First-principles data

Calculations on π-SmBO3 (C2/c) with DFT-HSE06 (remark: 4f levels left out) yield a theoretical band gap of 6.81 eV.
Calculations on tin dioxide (SnO₂) (Pnma, No. 62) with DFT-HSE06 yield a theoretical band gap of 3.08 eV. Measurements on SnO2 (rutile, P42/mnm) find a band gap of 3.6 eV (direct, low temperature).
With r²SCANh, we obtain for K15N16O16BrF32 (P1) a theoretical band gap of 3.35 eV.
With HSE06+D3, we obtain for C₃₆Si₃₅Sn (P3m1, No. 156) a theoretical band gap of 3.12 eV.
With DFT-HSE06, we obtain for Li₅MgNaTe₄ (Pmmn, No. 59) a theoretical band gap of 3.37 eV.
With r²SCAN+rVV10, we obtain for Cs₂S₃Sc₆Se₆ (P3̄1m, No. 162) a theoretical band gap of 0.00 eV.
Calculations on Be₂Ga₅P₅Se₂ (R3m, No. 160) with DFT-HSE06 yield a theoretical band gap of 2.21 eV.
With an optimally tuned hybrid with spin-orbit coupling, we obtain for bismuth metasilicate (Bi₂SiO₅) (Cmc2₁, No. 36) a theoretical band gap of 4.39 eV.
Calculations on LiO₂Th (R3̄m, No. 166) with DFT-r2SCAN yield a theoretical band gap of 0.00 eV.
With DFT-HSE06, we obtain for Fe₂Ni₆O₉ (R3̄, No. 148) a theoretical band gap of 3.24 eV.
With DFT-HSE06, we obtain for CsK3Si2As4 (C2/m) a theoretical band gap of 1.71 eV.
With DFT-HSE06, we obtain for Sc2Hf5O13 (P-1) a theoretical band gap of 5.94 eV.
With DFT-r2SCAN, we obtain for Ba₂LiO₆Os (Fm3̄m, No. 225) a theoretical band gap of 0.00 eV.
With DFT-HSE06, we obtain for Ge₃HfO₈ (P2/c, No. 13) a theoretical band gap of 4.76 eV.
With evGW0, we obtain for Ge₉O₂₄Sn₇ (R3, No. 146) a theoretical band gap of 4.22 eV.
Calculations on NiPr₃Te (P2₁/m, No. 11) with r²SCAN+rVV10 (remark: 4f levels left out) yield a theoretical band gap of 0.00 eV.